First-principles data

AmPbI4 [C2/m] by r²SCAN+rVV10 => electrons per atom (filled shells, Pb 6s) 2.0, band centre from the valence band top (filled shells, Pb 6s) -8.98 eV, electrons per atom (filled shells, Pb 6p) 1.6, electrons per atom (filled shells, Am 6d) 1.5, electrons per atom (filled shells, Am 5f) 7.0, band centre from the valence band top (filled shells, Am 5f) -0.24 eV
Gd2Co2I [P-6m2] by r²SCAN => electrons per atom (filled shells, I 5p) 5.3, band centre from the Fermi level (filled shells, I 5p) -5.16 eV
MnZnF6 [R-3] by r²SCAN+U => electrons per atom (filled shells, Zn 3d) 9.9, band centre from the valence band top (filled shells, Zn 3d) -2.46 eV, electrons per atom (filled shells, Mn 3d) 4.6, band centre from the valence band top (filled shells, Mn 3d) -3.51 eV, electrons per atom (filled shells, F 2p) 5.6, band centre from the valence band top (filled shells, F 2p) -2.22 eV
In8AgY2 [P4/mmm] by r²SCAN => electrons per atom (filled shells, In 5p) 2.0, band centre from the Fermi level (filled shells, In 5p) -3.27 eV